First-principles data

[r²SCAN+rVV10] Si2H6 on substrate-free monolayer h-BN, adsorbed without dissociation, 0.74/nm²: shift in the local vacuum level above the surface upon adsorption = 0.04 eV
[r²SCAN+rVV10] Si2H6 on fluorinated β-phase Ga2O3(010) with terminal and bridging F densities of 2.9 and 8.7 nm⁻², adsorbed without dissociation, 0.73/nm² (remark: the surface is metastable, as it has a lower form; at best metastable, as a reacted form is lower in r2SCAN+rVV10): shift in the local vacuum level above the surface upon adsorption = -0.71 eV